Simulation summary

Crystal; System; Functional; Remark; Result
aqueous-phase hydrolysis of the Ge-Si linkage by water in the Ge(OH)F2-SiH3 cluster representing SiGe; extra explicit H2O: 3, medium: pure water, mechanism: associative; LC-ωPBE-D3(BJ)/SMD//B3LYP-D4; "this method missed its lab check; ωB97M-V's barriers for Ge and SiGe are far above those from measured etch rates"; "Δ‡G at 25 °C (greatest increase from the reactants or any preceding local minimum) 194.2 kJ mol⁻¹; common logarithm of the transition-state theory (TST) rate per bond per second in pure water at 25 °C -21.2"
aqueous cleavage of the Ga-O bond of Ga(OH)2(H2O)-OSn(OH)3 (a cluster model of an oxide of In, Ga, Zn or Sn, such as IGZO or ITO) by H2O2 (keeping its O-O bond); plus 3 explicit H2O, etchant conc. 1 M, route beginning with attachment of the incoming group to the metal; ωB97M-V/SMD//B3LYP-D4; "this method missed its lab check; the metal has fewer neighbors than in many solids, so may react far more easily than its film; the metal may hold too few waters; ωB97M-V's barriers on metals are below measured ones; forms with a further bridge, which can be much lower, were left out"; "Δ‡G at 25 °C (greatest increase from the reactants or any preceding local minimum) 44.7 kJ mol⁻¹; log10 of the pseudo-first-order Eyring rate constant per bond in s⁻¹ at 25 °C and 1 mol/L etchant 5.0"
aqueous cleavage of the Si-Sb bond of Si(OH)3-SbH2 (a cluster model of antimony-doped silicon) by water; extra explicit H2O: 3, medium: pure water, mechanism: associative; PBE0-D3(BJ)/SMD//B3LYP-D4; this method missed its lab check; "Δ‡G at 25 °C (greatest increase from the reactants or any preceding local minimum) 61.8 kJ mol⁻¹; common logarithm of the transition-state theory (TST) rate per bond per second in pure water at 25 °C 2.0"
bond-breaking attack by water, assisted by H2NCH2CH2NH2, on the Si–C bond of the low-k SiOCH model cluster Si(OH)2F–CH3 in the aqueous phase; 3 additional explicit H₂O, etchant at 1 mol L⁻¹, associative reaction path; LC-ωPBE-D3(BJ)/SMD//B3LYP-D4; this method missed its lab check; "Δ‡G at 25 °C (greatest increase from the reactants or any preceding local minimum) 139.6 kJ mol⁻¹; log10 of the pseudo-first-order Eyring rate constant per bond in s⁻¹ at 25 °C and 1 mol/L etchant -11.7"
the aqueous cleavage of the Si-O bond of Si(OH)3-OH by OH⁻; no further explicit waters, etchant at 1 mol/L, associative path; ωB97M-V/C-PCM//B3LYP-D4; "this method missed its lab check; with so few waters the barrier may be far off"; "Δ‡G at 25 °C (greatest increase from the reactants or any preceding local minimum) 51.3 kJ mol⁻¹; log10 of the pseudo-first-order Eyring rate constant per bond in s⁻¹ at 25 °C and 1 mol/L etchant 3.8"
breaking of the silicon-silicon bond in Si(SiH3)(OH)2-SiH3 (a molecular model of silicon) by HF under aqueous conditions; 1 extra explicit H2O, 1 M etchant, associative mechanism; PBE0-D3(BJ)/SMD//B3LYP-D4; this method missed its lab check; "Δ‡G at 25 °C (greatest increase from the reactants or any preceding local minimum) 93.6 kJ mol⁻¹; log10 of the pseudo-first-order Eyring rate constant per bond in s⁻¹ at 25 °C and 1 mol/L etchant -3.6"
aqueous cleavage of the Si-C bond of SiF3-CH2SiH3 (a cluster model of SiC or SiCO) by water (helped by NH3); 3 additional explicit H₂O, etchant at 1 mol L⁻¹, associative reaction path; ωB97M-V/SMD//B3LYP-D4; this method missed its lab check; "Δ‡G at 25 °C (greatest increase from the reactants or any preceding local minimum) 135.2 kJ mol⁻¹; log10 of the pseudo-first-order Eyring rate constant per bond in s⁻¹ at 25 °C and 1 mol/L etchant -10.9; log_10 of the per-bond second-order Eyring rate constant (M⁻¹ s⁻¹) at 25 °C in the dilute limit -7.7"
Ti–N bond cleavage in Ti(OH)3-NHTi(OH)3 (a cluster model of an oxidized titanium nitride surface) by HCl in aqueous solution; reactants plus 3 explicit H2O, preformed etchant complex conc. 1 M, incoming group attaches to the metal first; ωB97M-V/C-PCM//B3LYP-D4; "this method missed its lab check; rough, as its top isn't a saddle; the metal has fewer neighbors than in many solids, so may react far more easily than its film; the metal may hold too few waters; ωB97M-V's barriers on metals are below measured ones; forms with a further bridge, which can be much lower, were left out"; "Δ‡G at 25 °C (greatest increase from the reactants or any preceding local minimum) 25.1 kJ mol⁻¹; decadic logarithm of the Eyring–Polanyi rate per bond in s⁻¹ at 25 °C with the pre-formed etchant complex at 1 mol dm⁻³ 8.4"
aqueous Al(NH2)2(NH3)-NHAl(NH2)2(NH3) + HF reaction (Al–N cleavage, AlN cluster model); plus 3 explicit H2O, etchant conc. 1 M, route beginning with attachment of the incoming group to the metal; PBE0-D3(BJ)/SMD//B3LYP-D4; "this method missed its lab check; the metal has fewer neighbors than in many solids, so may react far more easily than its film; the metal may hold too few waters; ωB97M-V's barriers on metals are below measured ones; forms with a further bridge, which can be much lower, were left out"; "Δ‡G at 25 °C (greatest increase from the reactants or any preceding local minimum) 50.7 kJ mol⁻¹; log10 of the pseudo-first-order Eyring rate constant per bond in s⁻¹ at 25 °C and 1 mol/L etchant 3.9"
breaking of the silicon-silicon bond in SiH2(SiH3)-SiH3 (a molecular model of silicon) by HF under aqueous conditions; 6 additional explicit water molecules, 1 M etchant, direct pathway without an adduct, not the lowest path found; ωB97M-V/SMD//B3LYP-D4; this method missed its lab check; Δ‡G at 25 °C (greatest increase from the reactants or any preceding local minimum) 108.7 kJ mol⁻¹
Si–N bond cleavage in the silicon nitride cluster model Si(NH2)2(OH)-N(SiH3)2 by HF with HCl in aqueous solution; explicit solvation by 3 extra waters, 1 molar etchant in preassociated form, associative channel; ωB97M-V/SMD//B3LYP-D4; "this method missed its lab check; probably overstates the barrier, as another protonated group would leave first; ωB97M-V's Si-N barriers are far below those from measured etch rates"; "Δ‡G at 25 °C (greatest increase from the reactants or any preceding local minimum) 59.1 kJ mol⁻¹; decadic logarithm of the Eyring–Polanyi rate per bond in s⁻¹ at 25 °C with the pre-formed etchant complex at 1 mol dm⁻³ 2.4"
Si–Br bond scission by OH⁻(aq) in the Si(SiH3)3–Br cluster representing a halogen-etched Si surface; 1 M etchant, 4 more waters treated explicitly, associative channel, distinct from the lowest-lying path found; PBE0-D3(BJ)/SMD//B3LYP-D4; "this method missed its lab check; rough, as a constrained structure stands in for a saddle"; Δ‡G at 25 °C (greatest increase from the reactants or any preceding local minimum) 35.3 kJ mol⁻¹